{"formula": "Hf5Ta2C7", "sg": "P-1", "xc": "r2SCAN", "density of states within about 0.4 eV of the Fermi level [states/eV per atom]": 0.189}
{"formula": "Mg4Rh2AuCu", "sg": "R-3m", "case": "neutral Cu vacancy, 32-atom cell", "xc": "PBEsol", "density of states within about 0.4 eV of the Fermi level [states/eV per atom]": 0.373}
{"formula": "In₂PAs", "sg": "P4/mmm, tetragonal", "xc": "LDA", "density of states within about 0.4 eV of the Fermi level [states/eV per atom]": 0.550}
{"formula": "SnGe", "sg": "R3m, rhombohedral", "xc": "PBEsol", "density of states within about 0.4 eV of the Fermi level [states/eV per atom]": 0.106}
{"formula": "Au3Sb2", "sg": "R-3m", "case": "Pb substituting for Sb, 1 in 14", "xc": "optB88-vdW", "density of states within about 0.4 eV of the Fermi level [states/eV per atom]": 0.438}
{"formula": "Ag₃Pd₃CaSr₂Ba₃", "sg": "C2, monoclinic", "xc": "r2SCAN+D3(BJ)", "density of states within about 0.4 eV of the Fermi level [states/eV per atom]": 0.481, "energy of mixing from BaSrPdAg and BaCaPdAg in the Amm2 structure [meV/atom]": 1.154}
{"formula": "Pd₉MoMg₂", "sg": "P4/mmm, tetragonal", "case": "neutral vacant palladium site (Va_Pd) (site 3 of 4), 48 atoms per supercell", "xc": "HSE12", "density of states within about 0.4 eV of the Fermi level [states/eV per atom]": 0.377}
{"formula": "Zn₂Ni₉Ta", "sg": "P4/mmm, tetragonal", "xc": "PBEsol", "density of states within about 0.4 eV of the Fermi level [states/eV per atom]": 0.976, "spin polarisation near the Fermi level [%]": -27.72, "largest spin moment on one atom [μB]": 0.400}
{"formula": "Sn₂AuZr₆", "sg": "P31m, trigonal", "case": "neutral gold-on-tin antisite (Au_Sn), 27 atoms per supercell", "xc": "SCAN+rVV10", "density of states within about 0.4 eV of the Fermi level [states/eV per atom]": 1.056}
{"formula": "MnAl", "sg": "P4/mmm", "case": "Bi substituting for Mn, 25% Bi", "xc": "PBEsol", "density of states within about 0.4 eV of the Fermi level [states/eV per atom]": 0.661, "spin polarisation near the Fermi level [%]": -34.64, "net spin moment of the cell [μB]": 7.72, "largest spin moment on one atom [μB]": 2.812}
{"formula": "β-PbLi", "sg": "Pm3̄m, cubic", "case": "neutral lithium-on-lead antisite (Li_Pb), 32 atoms per supercell", "xc": "HSE06", "density of states within about 0.4 eV of the Fermi level [states/eV per atom]": 0.313}
{"formula": "Ti4CO5", "sg": "P-1", "case": "neutral O vacancy (site 3 of 3), 30-atom cell", "xc": "WC", "density of states within about 0.4 eV of the Fermi level [states/eV per atom]": 0.384}
{"formula": "Nb₄AsP₃", "sg": "Cm, monoclinic", "case": "neutral vacant niobium site (Va_Nb) (site 1 of 8), 32 atoms per supercell", "xc": "OFR2", "density of states within about 0.4 eV of the Fermi level [states/eV per atom]": 0.476}
{"formula": "CuYbAs₂", "sg": "P4/nmm, tetragonal", "case": "tin substituting for arsenic (Sn_As) (8-fold site), 1 out of 16", "xc": "HSE06", "density of states within about 0.4 eV of the Fermi level [states/eV per atom]": 0.468}
{"formula": "Ga₄Mn", "sg": "R3̄m, rhombohedral", "case": "titanium substituting for gallium (Ti_Ga), 1 out of 24", "xc": "r2SCAN", "density of states within about 0.4 eV of the Fermi level [states/eV per atom]": 0.299, "spin polarisation near the Fermi level [%]": 5.54, "net spin moment of the cell [μB]": 1.911, "largest spin moment on one atom [μB]": 2.097}
{"formula": "Rh₅VMg₂B₂", "sg": "P4/mbm, tetragonal", "case": "neutral rhodium-on-vanadium antisite (Rh_V), 40 atoms per supercell", "xc": "PBEsol", "density of states within about 0.4 eV of the Fermi level [states/eV per atom]": 0.425, "spin polarisation near the Fermi level [%]": 5.60, "net spin moment of the cell [μB]": 0.649, "largest spin moment on one atom [μB]": 0.330}
{"formula": "Pt₂TaS₃Se₃", "sg": "P3m1, trigonal", "case": "neutral sulfur-on-selenium antisite (S_Se) (site 2 of 3), 36 atoms per supercell", "xc": "optB88-vdW", "density of states within about 0.4 eV of the Fermi level [states/eV per atom]": 0.249}
{"formula": "AuV₁₂Si₃", "sg": "Pmmm, orthorhombic", "case": "manganese substituting for vanadium (Mn_V) (site 4 of 5), 1 out of 24", "xc": "SG4", "density of states within about 0.4 eV of the Fermi level [states/eV per atom]": 1.159}
{"formula": "HfTi5V2N4", "sg": "Pm", "case": "neutral Ti vacancy (site 3 of 5), 36-atom cell", "xc": "PBEsol", "density of states within about 0.4 eV of the Fermi level [states/eV per atom]": 0.624}
{"formula": "Zn₆La₄MgCa", "sg": "I4/mmm, tetragonal", "xc": "r2SCAN", "density of states within about 0.4 eV of the Fermi level [states/eV per atom]": 0.756, "energy of mixing from CaLa2Zn3 and MgLa2Zn3 in the P4/mmm structure [meV/atom]": -5.313}
{"formula": "A15 PtCr₃", "sg": "Pm3̄n, cubic", "case": "tin substituting for platinum (Sn_Pt), 1 out of 8", "xc": "r2SCAN+rVV10", "density of states within about 0.4 eV of the Fermi level [states/eV per atom]": 1.190}
{"formula": "Al₂Cu₄Ti₃", "sg": "P3̄m1, trigonal", "xc": "r2SCAN", "density of states within about 0.4 eV of the Fermi level [states/eV per atom]": 0.429, "spin polarisation near the Fermi level [%]": 2.72, "largest spin moment on one atom [μB]": 0.798}
{"formula": "Ti₂ZrN₃", "sg": "P3̄m1, trigonal", "case": "bismuth substituting for zirconium (Bi_Zr), 1 out of 8", "xc": "HSE06", "density of states within about 0.4 eV of the Fermi level [states/eV per atom]": 0.305}
{"formula": "TiZrCSe", "sg": "P6₃mc, hexagonal", "xc": "PBEsol", "density of states within about 0.4 eV of the Fermi level [states/eV per atom]": 0.273}